An In atom (neighbours O at 2.01, 2.11, 2.17, 2.19 and 2.20 Å; nearest metal In at 3.13 Å; 2.55 Å from the defect) at interstitial H (charge +1; as a hydroxyl; nearest metals In at 2.5 Å, Zn at 2.6 Å, In at 2.6 Å, Zn at 2.7 Å and Ga at 2.9 Å) in low-density amorphous InGaZnO4 (5.53 g/cm³) was studied in LAK ΔSCF on r2SCAN geometries (remark: not checked against measurements; a learned potential made the glass; includes a lasting rearrangement of the glass; without the cell's charged background, about 0.2 eV higher per unit of positive charge), where its ΔBE(In 3d) relative to the In mean in the defect-free film equals 0.21 eV.